Simulation summary

When Sr2Si5N8 (Pmn21) is calculated with the study of doping limits (r²SCAN, against HSE06's band edges), the n-type doping limit below the conduction-band bottom is 1.05 eV and the p-type doping limit above the valence-band top is 0.04 eV.
We ran the study of doping limits (r²SCAN, against HSE06's band edges) on In2Ga3P3S3 (Pmm2) and found that its n-type doping limit below the conduction-band bottom is 0.102 eV and its p-type doping limit above the valence-band top is 0.70 eV.
When orthorhombic indium monosulfide is calculated with the study of doping limits (r²SCAN+rVV10, against HSE06's band edges), the n-type doping limit below the conduction-band bottom is -0.30 eV, the p-type doping limit above the valence-band top is 0.09 eV and the lower doping limit is -0.30 eV.
When Ca6Sn2NF (Fm-3m) is calculated with the study of doping limits (r²SCAN, against HSE06's band edges), the n-type doping limit below the conduction-band bottom is 0.042 eV and the p-type doping limit above the valence-band top is -0.94 eV.
When SrAl2Te4 (P4/nbm) is calculated with the study of doping limits (r²SCAN+rVV10, against HSE06's band edges), the n-type doping limit below the conduction-band bottom is 0.02 eV, the p-type doping limit above the valence-band top is 0.19 eV and the lower doping limit is 0.02 eV.
When ZnIn2SnAs4 (I-42m) is calculated with the study of doping limits (r²SCAN, against HSE06's band edges), the n-type doping limit below the conduction-band bottom is -0.43 eV and the p-type doping limit above the valence-band top is 0.06 eV.
When In2AlN3 (Cmc21) is calculated with the study of doping limits (r²SCAN+rVV10, against HSE06's band edges), the n-type doping limit below the conduction-band bottom is -1.80 eV, the p-type doping limit above the valence-band top is 0.24 eV and the lower doping limit is -1.80 eV.
When enargite-type copper thiophosphate is calculated with the study of doping limits (r²SCAN, against HSE06's band edges), the n-type doping limit below the conduction-band bottom is 1.069 eV and the p-type doping limit above the valence-band top is -1.14 eV.
When BiAsO4 (I41/a) is calculated with the study of doping limits (r²SCAN+rVV10, against HSE06's band edges), the n-type doping limit below the conduction-band bottom is 0.92 eV and the p-type doping limit above the valence-band top is 1.07 eV.
We ran the study of doping limits (r²SCAN, against HSE06's band edges) on AgMgGaTe3 (Cm) and found that its n-type doping limit below the conduction-band bottom is 0.26 eV, its p-type doping limit above the valence-band top is -0.04 eV and its lower doping limit is -0.04 eV.
We ran the study of doping limits (r²SCAN, against HSE06's band edges) on Aurivillius-phase strontium bismuth tantalate (Cmc21) and found that its n-type doping limit below the conduction-band bottom is 0.63 eV and its p-type doping limit above the valence-band top is 1.39 eV.
We ran the study of doping limits (r²SCAN, against HSE06's band edges) on YInSe3 (I41/amd) and found that its n-type doping limit below the conduction-band bottom is -0.07 eV.